First-principles data

[optB88-vdW//r2SCAN+rVV10] m-HfO₂(1̄11) with surface hydroxyls present as bridging OH (2.3 nm⁻²) and terminal OH (2.3 nm⁻²), reaction MoF6 → MoF5* + F*, supercell area of 1.31 nm² (remark: not checked against measurements; other bonds change too): reaction energy before product desorption, relative to the separated reactants = -2.05 eV
[ωB97M-V//r2SCAN+rVV10] a-SiO₂ with an OH site density of 4.1 sites/nm², reaction O-H* + Ir(MeCp)(chd) → O-Ir(chd)* + MeCpH (Ir(MeCp)(chd) = (1,3-cyclohexadiene)(methylcyclopentadienyl)iridium), supercell area of 1.45 nm² (remark: not checked against measurements; one patch of a glass that a learned potential made; the slab has a lower form): reaction energy before product desorption, relative to the separated reactants = -0.26 eV, overall reaction energy, separated reactants to separated products = 1.18 eV, gaseous product desorption energy = 1.44 eV
[rev-vdW-DF2//r2SCAN+rVV10] pristine TiN(100), reaction MoCl5 → MoCl4* + Cl* at a full inhibitor layer of phenol (bound by phenol → C6H5O* + ½ H2; 5.6 per nm²), less one molecule per cell,, supercell area of 1.78 nm² (remark: not checked against measurements): reaction energy before product desorption, relative to the separated reactants = -2.57 eV